zinc sulphide (ZnS) [F4̄3m, #216], in shear on (111) along [11-2], other stresses relaxed | DFT (r2SCAN) | length of the most stretched Zn–S bond at 38.5% shear strain: 2.411 Å | length of the most stretched Zn–S bond at 42% shear strain: 2.425 Å | length of the most stretched Zn–S bond at 45.5% shear strain: 2.441 Å | length of the most stretched Zn–S bond at 49% shear strain: 2.458 Å | length of the most stretched Zn–S bond at 52.5% shear strain: 2.479 Å | length of the most stretched Zn–S bond at 56% shear strain: 2.498 Å